DFT results

[GGA-PBE] InAlSb2 in P3m1, (11-20) surface, 4.5 Å film: ionisation energy = 5.19 eV
[r²SCAN] trigonal NiSn2Zn in P-3m1, trigonal, under -2% of biaxial strain in the (0001) plane: density of electronic states g(E) within roughly 0.4 eV on either side of the Fermi level = 0.363 states/eV per atom
[LDA] monoclinic MgPb in C2/m, monoclinic, (100) face, 5.5 Å film (remark: doubtful): density of electronic states g(E) within roughly 0.2 eV on either side of the Fermi level = 0.474 states/eV per atom
[LDA] ordered TiSi0.5Ge0.5, film, in (010) orientation,, about 7 Å thick (on the ordered crystal's own axes), with Pd for the outermost Ge: E_vac − EF = 4.30 eV
[GGA-PBEsol] rhombohedral InN4ScY2 in R3m, rhombohedral: me* = 0.37 m_e
[PET-OMAD-S (machine-learned potential)] polar orthorhombic HfO2 in Pca21, orthorhombic, (100) face, 5.2 Å film: surface energy = 1.33 J m-2
[GLLB-SC] HfPtS4 in P2/m: calculated band gap Eg = 1.09 eV
[MACE-MPA-0+D3(BJ) (machine-learned potential)] In2Sc2Cd2O7N in Pm, middle pair: pair binding energy (negative = bound) = 0.645 eV